monoclinic MgCd₃SSe₃ in No. 6 by GGA-PBEsol → heat of formation -0.76 eV per atom
triclinic SnIn₂Si₃O₁₁ in No. 1 by rVV10 → heat of formation -2.16 eV per atom
tetragonal Ga₂MgS₄ in No. 111 by HSE → heat of formation -1.03 eV per atom
monoclinic PtPd₃Sr₄As₄ in No. 5 by MACE-MPA-0 (machine-learned potential) → heat of formation -0.98 eV per atom